DFT results

Calculations on Sc2CuAgO4 (space group C2/m) with SevenNet-0 (machine-learned potential) yield an isotropic aggregate V_S of 2.701 km s⁻¹ and a θ_D from the mean sound velocity of 379.4 K.